| Crystal | Symmetry | Theory | Result |
|---|---|---|---|
| tetragonal CaRhBN | No. 129 | r²SCAN | mean ε2 over 800–2500 nm (interband only, no Drude term) 10 |
| orthorhombic RbZrVF<sub>7</sub> | No. 63 | r²SCAN+U | Rb 4p orbital occupancy per atom 6.0; band center ε_4p − E<sub>VBM</sub> of occupied Rb states -11.20 eV; Zr 4d orbital occupancy per atom 1.5; band center ε_4d − E<sub>VBM</sub> of occupied Zr states -7.44 eV; V 3d orbital occupancy per atom 3.3; band center ε_3d − E<sub>VBM</sub> of occupied V states -0.85 eV |